amorphous In-Ga-Zn oxide (In:Ga:Zn = 1:1:4), Ga atom (neighbours O at 1.83, 1.83 and 1.85 Å; H at 1.69 Å; nearest metal Zn at 2.91 Å; 1.69 Å from the defect) at an O vacancy holding two H (charge +2; as one H on metal and a hydroxyl; the missing O was bonded to 1 Ga and 2 Zn; nearest metals Ga at 1.8 Å, Zn at 1.9 Å, Zn at 2.9 Å, Ga at 3.3 Å and Zn at 3.4 Å) | DFT-r2SCAN (remark: such values missed their lab check; a learned potential made the glass) | nuclear quadrupole coupling constant C_Q of ⁷¹Ga 11.9 MHz | asymmetry parameter of the nuclear quadrupole interaction 0.41
W/Ta2N/W trilayer of bcc W(110) and approximately 10 Å of Ta2N quenched from the melt, 3-sample average of small cells, stacking order bottom to top, parallel close-packed rows | DFT-r2SCAN (remark: this method missed its lab check; a learned potential made the glass; the film is partly ordered; it has moments that may be an artifact) | unrelaxed work of separation at the weakest rigid cut 5.17 J/m2 | relaxed W_sep at the weakest rigid cut 3.84 J/m2
NiSi [Pnma, No. 62], Co on the Ni site (Co_Ni) | DFT-r2SCAN (remark: not checked against measurements) | formation energy relative to the most stable Co site in the extreme Ni-rich limit, where a native defect has zero formation energy 0.00 eV | formation energy relative to the most stable Co site in the extreme Si-rich limit, where a native defect has zero formation energy 0.00 eV | relative formation energy of Co (most stable site = 0) at chemical potentials midway between the two limits 0.00 eV
bare W(110), reaction Hf(NEtMe)4 → C12H31HfN4* + H* (by C-H scission; Hf(NEtMe)4 = tetrakis(ethylmethylamido)hafnium) at a full inhibitor layer of bis(dimethylamino)dimethylsilane (bound by SiMe2(NMe2)2 → SiC4H12N* + C2H6N*; 1.3 per nm²), less one molecule per cell,, 1.48 nm² cell, gas at 10 Pa | transition-state theory on optB88-vdW//r2SCAN+rVV10 (remark: not checked against measurements; with estimated vibrations) | Ea(from adsorbed state, 250 °C) in the Arrhenius rate law 0.42 eV | log10(k/s⁻¹) from the adsorbed state at 250 °C 9.0 | log10 of the reverse rate constant in s⁻¹ at 250 °C 3.3 | log10 of the probability of reaction per gas-surface collision at 250 °C 0.0
the gas-phase oxidative addition Pt(CH3)2(cod) + Si2H6 → Pt(SiH3)2(CH3)2(cod), cod: 1,5-cyclooctadiene | transition-state theory with Eckart tunneling on PBE0-D3(BJ)//ωB97X-D3(BJ) (remark: the same calculation in ωB97M-V missed its lab check on rates; may be far slower at low pressure) | log₁₀ of the rate coefficient in cm³ molecule⁻¹ s⁻¹ at 100 °C in the high-pressure limit -25.7 | log₁₀ of the rate coefficient in cm³ molecule⁻¹ s⁻¹ at 200 °C in the high-pressure limit -23.6 | log₁₀ of the rate coefficient in cm³ molecule⁻¹ s⁻¹ at 300 °C in the high-pressure limit -22.2 | log₁₀ of the rate coefficient in cm³ molecule⁻¹ s⁻¹ at 400 °C in the high-pressure limit -21.2
Zr + I system (two neutral atoms in free space), lowest-lying state found, measured from the free-atom dissociation limit | scalar-relativistic CCSD(T) (remark: not checked against measurements) | interaction potential at an internuclear distance of 0.8 Å 624.1 eV | interaction potential at an internuclear distance of 0.9 Å 397.0 eV | interaction potential at an internuclear distance of 1 Å 264.1 eV | interaction potential at an internuclear distance of 1.1 Å 180.1 eV | interaction potential at an internuclear distance of 1.2 Å 124.0 eV | interaction potential at an internuclear distance of 1.4 Å 59.23 eV
amorphous InGaZnO4 with 6.9 OH per nm², etch step *Ga + *OH + HF(g) + NH3(g) → *Ga-F + H2O(g) + NH3(g) (HF turning OH into H2O, with NH3 as the proton's relay, with its F going to Ga), 1.16 nm² cell | ωB97M-V//r2SCAN+rVV10 (remark: not checked against measurements; one patch of a glass that a learned potential made; the product is barely a minimum; the surface is metastable, as it has a lower form) | ΔE_rxn (separated reactants → adsorbed products, before desorption) -1.60 eV | total desorption energy of both gaseous products 1.26 eV
the reaction SiCl3N(C(CH3)(NCH3))(CH3)* → Me-amd* + SiCl3* on Si-terminated MnP-type RhSi(011) (axes b < a < c), Me-amd: N,N'-dimethylacetamidinate | harmonic transition-state theory on r2SCAN+rVV10//rev-vdW-DF2 (remark: the same calculation in rev-vdW-DF2 missed its lab check on barriers; a lower, chelated state may have been missed; a lower path, on which other bonds change too, may exist; only an estimate, as no saddle converged) | log10 k_fwd (s⁻¹) at 200 °C -2.1 | log10 k_fwd (s⁻¹) at 300 °C 0.8 | log10 k_fwd (s⁻¹) at 400 °C 2.8